Q: What does r2SCAN+rVV10 give for the band of the rock of SiH2 bonded to C and Ge (mixed with the rock of CH3 bonded to Si; one mode per cell) at the reacting site after the step SiH3CH3(g) → SiH2CH3* + H* (at neighbouring atoms of two dimers in one row (bare Si and bare Ge)) on bare silicon (001) surface with a 2×1 reconstruction (2.4 nm² surface cell) (remark: not checked against measurements; this method's intensities are noisy on Si and Ge, and weak ones by twofold or more; the product may have lower forms)?
A: The integrated IR absorption intensity per cell, polarised along the surface normal is 0.5 km/mol.

Task: estimate the r2SCAN+rVV10 result for the band of the C-C stretch of CH3 bonded to C (mixed with the wag of CH2 bonded to C and Si; one mode per cell) at the reacting site after the step O-H* + Si(nPr)(OMe)3 → O-Si(nPr)(OMe)2* + MeOH on OH-terminated amorphous SiO2 (4.1 OH nm⁻²) (1.5 nm² surface cell) (remark: not checked against measurements; one small patch, and a learned potential made the glass; the product may have lower forms).
Answer: integrated IR absorption intensity per cell, polarised along the surface normal 0.3 km/mol

Q: What does rev-vdW-DF2 give for the band of the bend of NH bonded to two Si (one mode per cell) at the reacting site after the step N-H* + Hf(OMe)4 → N-Hf(OMe)3* + MeOH on (0001) surface of β-Si3N4 bearing 6.0 NH2 and 6.0 NH per square nanometer (1.5 nm² surface cell) (remark: not checked against measurements; the product may have lower forms)?
A: The integrated IR absorption intensity per cell, polarised along the surface normal is 12 km/mol.